Calculated properties

According to ωB97M-V/SMD//B3LYP-D4, the second transition state for Hf–O bond cleavage in the HfO₂ cluster model Hf(OH)F₂-OHf(OH)₃ by HF and H₃O⁺ in aqueous solution (3 further explicit waters, etchant at 1 mol/L, its parts already together, a path on which the metal first binds the new group; at this point: 2 H transfers) has a Wiberg bond index of the Hf–O bond to the leaving group of 0.61, a net atomic charge of the hafnium centre from intrinsic atomic orbitals of 1.83 e and an IAO atomic charge on the departing O atom of -0.85 e. At the ωB97M-V/SMD//B3LYP-D4 level, the 1st intermediate of aq. Hf-O cleavage by HF (Hf(OH)₃-OHf(OH)₃, cluster model for HfO₂) (4 further explicit waters, etchant at 1 mol/L, a path on which the metal first binds the new group; at this point: with the bond whole and a new group other than water on the metal) shows a Wiberg bond index of the Hf–O bond to the leaving group of 0.43, a net atomic charge of the hafnium centre from intrinsic atomic orbitals of 1.77 e, an IAO atomic charge on the departing O atom of -0.82 e and a bond order (Wiberg) of the new Hf–F linkage of 0.63.